Computed values

compound  symmetry  case  theory  largest lasting moment of a d shell in the paramagnet [μB]  largest instantaneous moment of a d shell [μB]
gupeiite (triiron silicide)  -  molybdenum at the iron position (next to 4 Fe and 4 Si), Mo doping level: 16.7%  PBEsol+DMFT  2.083  2.435
rhombohedral Ni5Ba6O15  No. 155  neutral missing nickel atom (site 1 of 3), 26-atom simulation cell  PBEsol+DMFT  0.046  1.148